DFT results

| compound | system | theory | remark | I_IR per cell (E ⊥ surface) [km/mol] |
|---|---|---|---|---|
| H-passivated Si(100)-2×1 surface made up of H–Si–Si–H dimers | band of the C-C stretch of CH3 bonded to C (mixed with the wag of CH2 bonded to C and Si; one mode per cell) at the reacting site after the step Si-H* + Si(nPr)Cl3 → Si-Si(nPr)Cl2* + HCl, 1.2 nm² per periodic cell | rev-vdW-DF2 | not checked against measurements; the product may have lower forms | 0.1 |